Calculated properties

r2SCAN meta-GGA predicts that BaAg2SiS3Se (Cm) has a heat of formation of -1.0 eV/atom.
r2SCAN meta-GGA predicts that 1T-palladium diselenide (shear strain of +2.25% between the [0001] and [1-100] directions) has a softest optical mode frequency at q = 0 (negative if unstable) of 130.1 cm⁻¹.
DFT (PBEsol) predicts that SrCa2N2 (P-3m1) has an average electron effective mass of 0.26 m₀.
PET-OMat-S (machine-learned potential) predicts that LaYAgZn (F-43m) has a softest optical mode frequency at q = 0 (negative if unstable) of 77.00 cm⁻¹.
r2SCAN meta-GGA predicts that LuNbO4 (C2/m) has a softest optical mode frequency at q = 0 (negative if unstable) of 36.59 cm⁻¹.
HSE06 hybrid DFT predicts that Ge3Si11 (R3m) (under uniaxial strain of +1.6% in the [1-100] direction) has a calculated E_gap of 1.0 eV.
HSE06 hybrid DFT predicts that SiO2 (C2) (-2.4% biaxial strain in the (010) plane) has a longest Si–neighbour distance in the first coordination sphere of 1.612 Å.
r2SCANh gives RbO2Cl (Cmcm) (cell parameters taken from KO2Cl) a calculated minimum direct energy gap of 4.327 eV.